DFT results

According to r²SCAN, TiCrPt6 (P4/mmm) has a theoretical band gap including spin-orbit coupling of 0.00 eV.
According to r2SCAN+rVV10, C16H12F2N2O (P-1, triclinic) has an effective electron mass along a direction 2° from [010] of 4.3 mₑ and an effective mass of conduction electrons along a direction inclined 17° to the reciprocal lattice vector a* of 10 mₑ.